DFT results

Crystal & Case & Functional & Q_Bader of N (ground state) [e] & Bader charge on N in the core-hole state, including the charge of the hole [e] \\
\hline
(0001) face of beta-Si3N4 bearing 6.0 NH2 and 6.0 NH species per square nanometre & surface N atom (bonded to 2 H and Si, and to Hf of the adsorbate; donating an H bond to N; level with the adsorbate-free surface's top heavy atom) beside intact adsorbed Hf(OEt)4, areal coverage of 0.67 per square nanometer & r2SCAN on r2SCAN+rVV10 geometries & -1.65 & -1.47 \\